With r²SCAN, we obtain for MoTa2Se4 [C2/m, #12] a mean Mo-site bond distance (CN = 6) of 2.595 angstrom.